a-In-Zn-O (cation ratio In:Zn = 1:1), Zn atom (bonded to 4 O at 1.89 to 2.05 Å), pristine structure from quench run 4 by LAK on r²SCAN geometries (remark: such values missed their lab check; a learned potential made the glass) => C_Q(⁶⁷Zn) 27.5 MHz